{"formula": "BaAlIO₆", "sg": "P312", "xc": "DFT-HSE06", "computed smallest direct gap [eV]": 5.07, "density [g/cc]": 4.98, "energy above the convex hull of competing phases [meV/atom]": -53}
{"formula": "SrCu₂GeS₄", "sg": "I4̄2m", "xc": "DFT-HSE06", "computed smallest direct gap [eV]": 2.01}